Computed values

crystal  case  functional  remark  result
bare m-HfO2(-111) surface  C atom (in C4H10N; bonded to 2 H, N and C; one of 2 alike) of the adsorbed product of the step SiH2(NEt2)2 → SiH2(NEt2)* + NEt2*, coverage 0.76 per nm²  r2SCAN on r2SCAN+rVV10 geometries  the product may have lower forms  Bader charge of C (ground state) 0.38 e; Bader charge of C (with the core hole, counting its charge) -0.74 e; adsorbate's gain of Bader electrons with the core hole (which overstates the charge transfer) 0.19; range of the initial-state C 1s shifts over the like atoms (highest less lowest) 0.19 eV
hydroxylated anatase TiO2(001) surface (4.7 terminal OH/nm²)  C atom (bonded to 3 H and C) of intact adsorbed HexSH, coverage 0.78 per nm²  r2SCAN on r2SCAN+rVV10 geometries  the real surface's full reconstruction is left out  Bader charge of C (ground state) 0.03 e; Bader charge of C (with the core hole, counting its charge) -1.09 e; adsorbate's gain of Bader electrons with the core hole (which overstates the charge transfer) 0.06
added carbon atom in amorphous Ta50Si20N30  in one cell, at the highest saddle of the easiest endless path, with nearby atoms Ta 1.98, Si 1.99, Ta 2.05, Ta 2.23 Å away  r²SCAN  a learned potential made the glass  Bader charge of C -1.81 e; rough partial volume of C 6.6 Å³; largest displacement of a host atom (one of Ta) 0.46 Å
fluorinated bixbyite Y2O3(111) at a bridging F coverage of 3.1 nm⁻²  C atom (in C5H7O2; bonded to 3 H and C; one of 2 alike) of reacted acetylacetone (enol) (split into C5H7O2 (on Y) and H (on O)), coverage 0.52 per nm²  r2SCAN on r2SCAN+rVV10 geometries  other products may be lower  Bader charge of C (ground state) -0.04 e; Bader charge of C (with the core hole, counting its charge) -1.12 e; adsorbate's gain of Bader electrons with the core hole (which overstates the charge transfer) 0.10; range of the initial-state C 1s shifts over the like atoms (highest less lowest) 0.24 eV